Calculated properties

PBEsol on HSE06 geometries predicts that C incorporated on the B sublattice in hexagonal BN (at the measured lattice, charge 0, spin 1/2, about C3v symmetry, nucleus: B with 3 N at 1.44 to 1.45 Å, 3.54 Å from the atom with the most spin, mean of 3 alike) has an isotropic ¹¹B hyperfine coupling a of 0.04 MHz, an axial ¹¹B hyperfine coupling b (A∥ = a + 2b) of 0.48 MHz, a quadrupole coupling eQVzz/h of ¹¹B of 3.44 MHz and a net spin on the atom (in its Voronoi cell) of 0.002 electrons.